DFT results

Crystal & Space group & Method & Result \\
\hline
RhIrPd2 & R3m & DFT-r2SCAN & interband part of Im ε(ω) at a photon energy of 0.5 eV 162; interband part of Im ε(ω) at a photon energy of 0.75 eV 117; interband part of Im ε(ω) at a photon energy of 1 eV 69; interband part of Im ε(ω) at a photon energy of 1.25 eV 47; interband part of Im ε(ω) at a photon energy of 1.5 eV 37; interband part of Im ε(ω) at a photon energy of 2 eV 29 \\
monoclinic AgGa$_3$Al$_2$ & C2/m & DFT-r2SCAN & interband part of Im ε(ω) at a photon energy of 3 eV 8.1; interband part of Im ε(ω) at a photon energy of 5 eV 1.9 \\
cubic Sc$_4$IrAg & F-43m & DFT-r2SCAN & interband part of Im ε(ω) at a photon energy of 3 eV 11; interband part of Im ε(ω) at a photon energy of 5 eV 6.7 \\
monoclinic La$_3$Zn$_4$Sn$_4$ & C2/m & DFT-r2SCAN & interband part of Im ε(ω) at a photon energy of 3 eV 19; interband part of Im ε(ω) at a photon energy of 5 eV 8.1 \\
tetragonal TiRh$_4$Ga$_3$ & P4/mmm & DFT-r2SCAN & interband part of Im ε(ω) at a photon energy of 3 eV 20; interband part of Im ε(ω) at a photon energy of 5 eV 9.3 \\
tetragonal Y$_5$PS$_4$ & I4/m & DFT-r2SCAN & interband part of Im ε(ω) at a photon energy of 0.5 eV 12; interband part of Im ε(ω) at a photon energy of 0.75 eV 4.1; interband part of Im ε(ω) at a photon energy of 1 eV 2.4; interband part of Im ε(ω) at a photon energy of 1.25 eV 1.6; interband part of Im ε(ω) at a photon energy of 1.5 eV 1.3; interband part of Im ε(ω) at a photon energy of 2 eV 0.98 \\
tetragonal Pd$_2$PtSb & P4/mmm & DFT-r2SCAN & interband part of Im ε(ω) at a photon energy of 3 eV 14; interband part of Im ε(ω) at a photon energy of 5 eV 8.1 \\
tetragonal Ni$_4$In$_2$N & I4/mmm & DFT-r2SCAN & interband part of Im ε(ω) at a photon energy of 0.5 eV 104; interband part of Im ε(ω) at a photon energy of 0.75 eV 35; interband part of Im ε(ω) at a photon energy of 1 eV 20; interband part of Im ε(ω) at a photon energy of 1.25 eV 18; interband part of Im ε(ω) at a photon energy of 1.5 eV 16; interband part of Im ε(ω) at a photon energy of 2 eV 13 \\